DFT results

| compound | system | method | remark | result |
|---|---|---|---|---|
| isolated slab with 6 metal-atom layers built from bulk antipolar Pbca ZrO₂ in the (100) orientation | 10.1 × 5.3 × 5.1 Å cell setting, bare surfaces, lateral lattice parameters relaxed, areas from the unrelaxed slab | r2SCAN+rVV10 | not checked against measurements | effective co-ordination number of cation layer 1, counting inwards from each face and averaging the two 5.4; effective co-ordination number of cation layer 2, counting inwards from each face and averaging the two 6.8; effective co-ordination number of cation layer 3, counting inwards from each face and averaging the two 6.9 |
| freestanding (111)-oriented nonpolar Pbcn HfO₂ thin film with a thickness of 5 cation layers | Miller indices referred to a 4.9 × 5.7 × 5.2 Å cell, NH substituted for O, 2 per 48 Å² surface cell on each side | r2SCAN+rVV10 | not checked against measurements; it may have no barrier to the lower form; sensitive to the arrangement of H; only metastable | CN_eff (cation layer 1 from the higher-E_vac side) 4.8; CN_eff (cation layer 2 from the higher-E_vac side) 5.9; CN_eff (cation layer 3 from the higher-E_vac side) 5.9; CN_eff (cation layer 4 from the higher-E_vac side) 5.8; CN_eff (cation layer 5 from the higher-E_vac side) 5.5 |
| T-phase (P42/nmc) Hf₀.₅Zr₀.₅O₂ (001) film with 6 layers of metal ions and vacuum on both sides | indices based on a 3.6 × 3.6 × 5.2 Å unit cell, layered Hf/Zr ordering, 2 adsorbed NH₃ per face, 26 Å² surface cell | r2SCAN+rVV10 | not checked against measurements; it may have no barrier to the lower form; only metastable | effective co-ordination number of cation layer 1, counting inwards from each face and averaging the two 5.55; effective co-ordination number of cation layer 2, counting inwards from each face and averaging the two 6.1; effective co-ordination number of cation layer 3, counting inwards from each face and averaging the two 6.4 |
| free-standing (01-11) film of 6 cation layers cut from hexagonal (P-3m1) La2O3 | bare slab, Miller indices for a 3.9 × 3.9 × 6.1 Å cell | r2SCAN+rVV10 | not checked against measurements | effective co-ordination number of cation layer 1, counting inwards from each face and averaging the two 5.0; effective co-ordination number of cation layer 2, counting inwards from each face and averaging the two 6.0; effective co-ordination number of cation layer 3, counting inwards from each face and averaging the two 5.9 |
| freestanding anatase-phase (I41/amd) TiO₂ nanosheet with (001) faces and 6 cation layers | 2×2 periodicity, 3 × (oxygen exchanged for NH) on each of the two faces per 57 Å² cell | r2SCAN+rVV10 | not checked against measurements | effective co-ordination number of cation layer 1, counting inwards from each face and averaging the two 4.6; effective co-ordination number of cation layer 2, counting inwards from each face and averaging the two 5.9; effective co-ordination number of cation layer 3, counting inwards from each face and averaging the two 6.0 |
| free-standing wurtzite (P6_3mc) ZnO(0001) slab with 3 cation layers | 2×2 surface unit cell (36 Å²) with 2 each of OH⁻ and H⁺ adsorbed on the positive and negative sides, respectively | r2SCAN+rVV10 | not checked against measurements | CN_eff (cation layer 1 from the polarization's positive face) 4.3; CN_eff (cation layer 2 from the polarization's positive face) 4.0; CN_eff (cation layer 3 from the polarization's positive face) 3.8 |